Calculated properties

formula	space group	case	theory	defect formation energy [eV]
Zn2MgO3	Cmc2_1	neutral O vacancy (V_O) (site 3 of 3), 24-atom host supercell, chemical potentials taken from the elemental phases	SevenNet-0 (machine-learned potential)	5.05